NbTiMo4 (No. 156) was studied in PET-MAD-S 1.6 (machine-learned potential), where its enthalpy of formation equals -0.10 eV per atom.

ordered CaAuP0.5Sb0.5 (No. 156) (under 4 GPa pressure) was studied in HSE, where its volume equals 21.8 Å³/atom.

Within LDA, CsKCa2P2 (P4mm) is found to have a calculated bandgap of 1.45 eV.

Within optB88-vdW, Hf2TiAu9 (P-3m1) is found to have a calculated bandgap of 0.00 eV.

Within r²SCAN, ordered Hf0.5Zr1.5Cu (No. 99) is found to have a volume of 19.1 Å³/atom.

Within vdW-DF2, Lu3ScS8 (No. 1) (constrained to the YLu3S8 lattice) is found to have a calculated bandgap of 1.85 eV.

Sn2Si2CGe3 (Cm) was studied in r²SCAN, where its mean nearest-neighbour distance of Sn equals 2.275 Å.

Within r²SCAN, WRh (No. 51) (under biaxial strain of +1.2% in the (010) plane) is found to have a min. optical phonon freq. at Γ (imag. as negative) of 68.21 cm^-1.

Ni6SiSb (P4/mmm) was studied in GGA-PBEsol, where its enthalpy of formation equals -0.34 eV per atom.

Within r²SCAN, Hf6CNO (No. 149) is found to have an enthalpy of formation of -1.31 eV per atom.

Within r²SCAN, CsAu3Te2 (No. 164) (remark: doubtful: it relaxed to a cell whose proportions differ from the given one's by over 8%) is found to have a volume of 35.8 Å³/atom.

Within revTPSS, Zr2PtIrSi2 (No. 31) is found to have a near-Fermi-level density of states (DOS, window half-width ≈ 0.4 eV) of 0.490 states/eV per atom.